Simulation summary

crystal & system & method & remark & ¹⁷O quadrupolar coupling constant C_Q [MHz] \\
\hline
a-InGaZnO$_{4}$ obtained at a quenching rate of 270 K ps⁻¹ & O atom (bonded to 1 In and 3 Zn; 3.12 Å from the defect) at an O vacancy holding two H (charge +2; as one H on metal and a hydroxyl; the missing O was bonded to 3 Zn; nearest metals Zn at 1.8 Å, Zn at 2.2 Å, Zn at 2.5 Å, Zn at 3.2 Å and In at 3.7 Å) & LAK on r²SCAN geometries & such values missed their lab check; a learned potential made the glass & 0.31 \\